First-principles data

Calculations on γ-InSe:P (R3m) with 3.12% of Se replaced by P (5.3 × 10^20 cm^-3) (bulk layered crystal, periodic array of neutral dopants, site beside 3 In (in its layer's lower half, along z), at the undoped r2SCAN+rVV10 lattice, site symmetry 3m) with r2SCAN+rVV10 (remark: not checked against measurements; another form is close in energy, and other methods may prefer it) yield a mean bond distance between the phosphorus atom and its first neighbours of 2.511 angstrom, an off-centre displacement of phosphorus of 0.06 angstrom, an average first-shell distance around the replaced atom in the undoped lattice of 2.645 angstrom, a mean linear strain ε_lin if the fixed-cell constraint were released of -0.231 %, a fractional change in the c lattice constant if the supercell were relaxed of -1.200 % and a lattice strain perpendicular to the c axis upon cell relaxation of 0.254 %.